DFT results

formula & space group & theory & density [g/cm³] & energy above competing phases [meV/atom] \\
\hline
iron gold fluoride (FeAuF6) & #2 & r2SCAN+U & 5.53 & 80 \\